Simulation summary

DFT (PBEsol) gives the (001) surface of Nb (Im-3m) (4.9 Å film) a work function Φ of 3.74 eV. When it is measured, the work function is 4.02 eV (bcc, single crystal, (001) face).

DFT (r2SCAN) predicts that a (1 1 0) slab of cubic LiAg2Cd (#225) (9.1 Å film) has a work function Φ of 3.98 eV.